Simulation summary

Calculations on a Ca dopant on a Ga site paired with a Fe dopant on a Ga site in GaN (charge -1, spin 5/2, about Cs symmetry, nucleus: Ga with 4 N at 1.94 to 1.95 Å, 3.15 Å from the atom with the most spin, mean of 2 alike) with HSE06 hybrid DFT yield a ⁶⁹Ga quadrupolar coupling constant C_Q of -1.51 MHz, an asymmetry parameter η of 0.54, a site spin magnetisation (Voronoi-cell integration) of 0.008 electrons, a l = 0 projected spin population in the atom's PAW sphere of 0.002 electrons, a p contribution to the site's PAW-sphere spin magnetisation of 0.004 electrons and an atomic d spin population ρ_d (PAW sphere) of 0.003 electrons.